According to transition-state theory with Eckart tunneling on r2SCAN-D4//ωB97X-D3(BJ), the gas-phase protolysis Nb(CH3)3Cl2 + CH3OH → Nb(CH3O)(CH3)3Cl + HCl (remark: the same calculation in ωB97M-V missed its lab check on rates) has a log10 k_HPL at 100 °C (k in cm³/molecule/s) of -15.7, a log10 k_HPL at 200 °C (k in cm³/molecule/s) of -15.4, a log10 k_HPL at 300 °C (k in cm³/molecule/s) of -15.1 and a log10 k_HPL at 400 °C (k in cm³/molecule/s) of -14.9.
At the transition-state theory with Eckart tunneling on r2SCAN-D4//ωB97X-D3(BJ) level, the gas-phase ligand exchange Pt(CH3)3Cp + Al(CH3)3 → Pt(CH3)4 + Al(CH3)2Cp (remark: not checked against measurements) shows a log10 k_HPL at 100 °C (k in cm³/molecule/s) of -25.1, a log10 k_HPL at 200 °C (k in cm³/molecule/s) of -21.7, a log10 k_HPL at 300 °C (k in cm³/molecule/s) of -20.1 and a log10 k_HPL at 400 °C (k in cm³/molecule/s) of -19.4.
At the transition-state theory with Eckart tunneling on PW6B95-D3(BJ)//ωB97X-D3(BJ) (ωB97X-V for some structures) level, the gas-phase conversion of RuO(NH₂)₂F₂ to RuO(NH₂)₃F via protonolysis by NH₃ with release of HF (remark: the same calculation in ωB97M-V missed its lab check on rates) shows a log10 k_HPL at 100 °C (k in cm³/molecule/s) of -18.5, a log10 k_HPL at 200 °C (k in cm³/molecule/s) of -17.5, a log10 k_HPL at 300 °C (k in cm³/molecule/s) of -16.9 and a log10 k_HPL at 400 °C (k in cm³/molecule/s) of -16.4.
According to transition-state theory with Eckart tunneling on ωB97M-V//ωB97X-D3(BJ), the vapour-phase ligand metathesis SiH₂(CH₃)(N(CH₃)₂) + BH₃ → SiH₃N(CH₃)₂ + BH₂CH₃ (remark: not checked against measurements) has a log10 k_HPL at 100 °C (k in cm³/molecule/s) of -18.5, a log10 k_HPL at 200 °C (k in cm³/molecule/s) of -17.6, a log10 k_HPL at 300 °C (k in cm³/molecule/s) of -17.0 and a log10 k_HPL at 400 °C (k in cm³/molecule/s) of -16.6.
At the transition-state theory with Eckart tunneling on r2SCAN-D4//ωB97X-D3(BJ) level, the gas-phase ligand exchange TaCp(CO)4 + AlCl3 → TaCl(CO)4 + AlCpCl2 (remark: not checked against measurements) shows a log10 k_HPL at 100 °C (k in cm³/molecule/s) of -27.1, a log10 k_HPL at 200 °C (k in cm³/molecule/s) of -23.3, a log10 k_HPL at 300 °C (k in cm³/molecule/s) of -21.5 and a log10 k_HPL at 400 °C (k in cm³/molecule/s) of -20.6.
At the transition-state theory with Eckart tunneling on PW6B95-D3(BJ)//ωB97X-D3(BJ) level, the gas-phase oxidative addition Ru(CH2CHCH2)2 + CH3CH2I → Ru(CH2CHCH2)2(C2H5)I (remark: the same calculation in ωB97M-V missed its lab check on rates; part of the path wasn't followed, so the barrier may be higher; overstated, as the saddle lies below the reactants; may be far slower at low pressure; backside and radical paths weren't searched) shows a log10 k_HPL at 100 °C (k in cm³/molecule/s) of -10.6, a log10 k_HPL at 200 °C (k in cm³/molecule/s) of -11.7, a log10 k_HPL at 300 °C (k in cm³/molecule/s) of -12.4 and a log10 k_HPL at 400 °C (k in cm³/molecule/s) of -12.9.
According to transition-state theory with Eckart tunneling on PBE0-D3(BJ)//ωB97X-D3(BJ), the gas-phase conversion of RuOF₄ to RuO(OOH)F₃ via protonolysis by H₂O₂ with release of HF (remark: the same calculation in ωB97M-V missed its lab check on rates) has a log10 k_HPL at 100 °C (k in cm³/molecule/s) of -14.8, a log10 k_HPL at 200 °C (k in cm³/molecule/s) of -14.7, a log10 k_HPL at 300 °C (k in cm³/molecule/s) of -14.5 and a log10 k_HPL at 400 °C (k in cm³/molecule/s) of -14.4.
At the transition-state theory with Eckart tunneling on ωB97M-V//ωB97X-D3(BJ) level, the gas-phase protolysis SiCl3CH3 + HCl → SiCl4 + CH4 (remark: this method missed its lab check on rates) shows a log10 k_HPL at 100 °C (k in cm³/molecule/s) of -43.8, a log10 k_HPL at 200 °C (k in cm³/molecule/s) of -37.4, a log10 k_HPL at 300 °C (k in cm³/molecule/s) of -33.2 and a log10 k_HPL at 400 °C (k in cm³/molecule/s) of -30.2.
According to transition-state theory with Eckart tunneling on PW6B95-D3(BJ)//ωB97X-D3(BJ), the gas-phase reaction Hf(MeCp)2(CH3)2 + cyclo[CH2SiH2CH2SiH2] → Hf(CH2SiH2CH2SiH2(cyclo[CHCHCHCHC(CH3)]))(MeCp)(CH3)2 (second reactant: a molecular model of a carbosilane ring of two Si; surface modeled: a low-k organosilicate) (remark: not checked against measurements; another of the model's groups binds in the highest saddle, which may lie too low; part of the path wasn't followed, so the barrier may be higher) has a log10 k_HPL at 100 °C (k in cm³/molecule/s) of -44.2, a log10 k_HPL at 200 °C (k in cm³/molecule/s) of -38.3, a log10 k_HPL at 300 °C (k in cm³/molecule/s) of -34.4 and a log10 k_HPL at 400 °C (k in cm³/molecule/s) of -31.7.
At the transition-state theory with Eckart tunneling on CCSD(T)//ωB97X-D3(BJ) level, the gas-phase ligand exchange Nb(CH3)3Cl2 + BH3 → NbH(CH3)2Cl2 + BH2CH3 (remark: not checked against measurements; part of the path wasn't followed, so the barrier may be higher; its basis overbinds saddles with such heavy atoms, so the barrier is probably too low) shows a log10 k_HPL at 100 °C (k in cm³/molecule/s) of -16.6, a log10 k_HPL at 200 °C (k in cm³/molecule/s) of -15.8, a log10 k_HPL at 300 °C (k in cm³/molecule/s) of -15.2 and a log10 k_HPL at 400 °C (k in cm³/molecule/s) of -14.7.
At the transition-state theory with Eckart tunneling on CCSD(T)//ωB97X-D3(BJ) level, the gas-phase conversion of SiHCl₂I to SiCl₂I₂ via protonolysis by HI with release of H₂ (remark: the same calculation in ωB97M-V missed its lab check on rates; its basis overbinds saddles with such heavy atoms, so the barrier is probably too low) shows a log10 k_HPL at 100 °C (k in cm³/molecule/s) of -39.6, a log10 k_HPL at 200 °C (k in cm³/molecule/s) of -34.1, a log10 k_HPL at 300 °C (k in cm³/molecule/s) of -30.4 and a log10 k_HPL at 400 °C (k in cm³/molecule/s) of -27.9.
At the transition-state theory with Eckart tunneling on r2SCAN-D4//ωB97X-D3(BJ) level, the homogeneous gas reaction in which SiH₃N(CH₃)₂ and SiCl(CH₃)₃ swap ligands to yield SiH₂ClN(CH₃)₂ and SiH(CH₃)₃ (remark: not checked against measurements) shows a log10 k_HPL at 100 °C (k in cm³/molecule/s) of -36.7, a log10 k_HPL at 200 °C (k in cm³/molecule/s) of -32.2, a log10 k_HPL at 300 °C (k in cm³/molecule/s) of -29.2 and a log10 k_HPL at 400 °C (k in cm³/molecule/s) of -27.1.